At the DFT (LDA) level, MgCdSe2 (magnesium cadmium selenide) (R-3m) shows an average volume per atom of 20.6 Å³ per atom.
According to HSE06@PBE, defect chalcopyrite CdGa2S4 (I-4) has a calculated minimum direct energy gap of 3.276 eV. When it is measured, the smallest direct gap is 3.25 eV (thiogallate, 300 K, forbidden transition, optical).